Formula & Symmetry & Theory & Result \\
\hline
EuVNiAs2 & I-4m2 & PBEsol & crystal density 7.715 g/cc; mean NN distance 2.541 Å; a-axis lattice constant 3.915 Å; lattice parameter c 11.56 Å; average of the 20 shortest interatomic distances from the Eu site 3.443 Å \\
orthorhombic CdPbSnSe$_2$Te & Imm2 & r²SCAN & crystal density 7.040 g/cc; mean NN distance 2.911 Å; average bond length from Pb to its 6 closest atoms 3.126 Å; average bond length from Cd to its 6 closest atoms 2.984 Å \\
Ba2Cd4P2SbAs & I4mm & r²SCAN & crystal density 5.212 g/cc; mean NN distance 2.790 Å; a-axis lattice constant 6.489 Å; lattice parameter c 14.88 Å; average of the 2 shortest interatomic distances from the Cd site 2.616 Å \\
NbMoSi & Fmmm & r²SCAN & crystal density 7.850 g/cc; mean NN distance 2.570 Å; a-axis lattice constant 5.042 Å; b 8.435 Å; lattice parameter c 8.632 Å; average of the 15 shortest interatomic distances from the Nb site 2.970 Å \\
orthorhombic CaIrAg & Imma & r²SCAN & crystal density 9.741 g/cc; mean NN distance 2.832 Å; a-axis lattice constant 5.268 Å; b 5.501 Å; lattice parameter c 8.006 Å; average of the 12 shortest interatomic distances from the Ag site 2.978 Å \\
cubic Sc$_6$Al$_2$BO & Fm$\bar{3}$m & r²SCAN & crystal density 3.194 g/cc; mean NN distance 2.426 Å; a-axis lattice constant 9.000 Å; average of the 6 shortest interatomic distances from the B site 2.267 Å \\
Ni2PtB3 & C2/m & r²SCAN & crystal density 9.869 g/cc; mean NN distance 1.924 Å; a-axis lattice constant 4.910 Å; b 8.564 Å; lattice parameter c 5.666 Å; β angle of the conventional unit cell 103.0 deg \\
orthorhombic Hf$_2$ZrNb$_6$Mo$_3$ & Cmmm & PBEsol & crystal density 10.03 g/cc; mean NN distance 2.800 Å; lattice parameter c 6.870 Å; average bond length from Hf to its 14 closest atoms 3.102 Å; average bond length from Zr to its 14 closest atoms 3.109 Å \\